| Formula | Symmetry | Theory | Bulk modulus B0 [GPa] |
|---|---|---|---|
| Al2Ga4P5As | P1 | PET-OMAD-S (machine-learned potential) | 77 |
| Sc3AgAl3Ge2 | P-62m | PET-OMat-S (machine-learned potential) | 89 |